According to HSE06, monoclinic CoRuCu10 in Cm, monoclinic (ordered variant in Imm2) has a theoretical band gap of 0.00 eV. At the PBEsol level, Sc5SiSe4S in C2/m shows a theoretical band gap of 0.00 eV. At the HSE06 level, SiGe in P3m1 shows a theoretical smallest direct gap of 1.307 eV, a shear modulus (Hill average) of 63.08 GPa, a Young's modulus (Hill average) of 151.8 GPa, an elastic constant C11 of 177.3 GPa, an elastic constant C12 of 46.46 GPa and an elastic constant C13 of 31.57 GPa. According to r2SCAN, rhombohedral Sc4Ag2CuAl in R-3m, rhombohedral has a density of states within about 0.2 eV of the Fermi level of 0.730 states/eV per atom, a shear modulus (Hill average) of 36.69 GPa, a Young's modulus (Hill average) of 96.71 GPa, an elastic constant C11 of 147.0 GPa, an elastic constant C12 of 70.27 GPa and an elastic constant C13 of 49.09 GPa. According to vdW-DF2, orthorhombic Fe2CoPt3 in Cmmm, orthorhombic (at p = 5 GPa) has a magnetic moment of 1.40 μB per atom. At the r2SCAN+D3(BJ) level, monoclinic C7H5P in Pc, monoclinic shows an electron effective mass of 2.16 electron masses. According to PBEsol, Nb5CuAl4 in P4/mmm (-0.8% biaxial strain in the (110) plane) has a density of states within about 0.2 eV of the Fermi level of 0.600 states/eV per atom, an energy relative to the unstrained cell of 0.360 meV/atom and a mean in-plane stress, positive in tension of -0.599 GPa. According to r2SCAN, cubic CdSnBi2 in Fm-3m, cubic has a formation energy of 0.20 eV per atom.